Computed values

PBE0-D3(BJ)//ωB97X-D3(BJ) gives the gas-phase ion-pair formation e⁻ + NFCl → NF⁺ + Cl⁻ + e⁻ (remark: not checked against measurements) a thermochemical threshold E_th(0 K) of 10.94 eV.
ωB97M-V//r2SCAN+rVV10 predicts that the etch step (*Si)SiF3 + HF(g) → *SiH + SiF4(g) (HF breaking the last Si-Si back bond; once the site has reacted with 2 F2) on Si(111) covered by 1 ML F (one per top Si atom) (1.15 nm² supercell) (remark: r2SCAN+rVV10 missed its lab check on barriers; a lower path may exist; an adsorbed atom starts beneath the surface) has an intrinsic barrier from the adsorbed state of 1.79 eV, an E_TS relative to the separated reactants of 1.52 eV, a backward barrier from the adsorbed product state of 3.77 eV and an overall activation energy with desorption included, taken as the largest climb from any state to a later one of 1.79 eV.
rev-vdW-DF2 on r2SCAN+rVV10 geometries gives the reaction Si-O + H2 → Si-H + H-O of one molecule with one Si-O bond in OH-containing amorphous SiO2 (OH/Si molar ratio 1/6, cell composition Si36O75H6) (for one representative 1.62 Å Si–O bond, attacked Si coordinated by 4 O, leaving O by 2 Si, Si–O–Si angle 131°) (remark: the same calculation in r2SCAN+rVV10 missed its lab check on reaction energies; the glass is a bond-switching model) an energy change on reaction, starting from the free gas and the gas-free glass (negative when favoured) of 1.21 eV.
r2SCAN + a Boltzmann size-effect model predicts that rock-salt ZrP ((111) single crystal, in-plane transport perpendicular to [10-1], fully diffuse surface scattering (p = 0)) (remark: not checked against measurements; its bulk resistivity comes from a calculation that missed its lab check) has a film resistivity ρ at t = 5 nm, T = 295 K of 39.2 uOhm cm, a film resistivity ρ at t = 10 nm, T = 295 K of 33.0 uOhm cm and a film resistivity ρ at t = 20 nm, T = 295 K of 30.2 uOhm cm.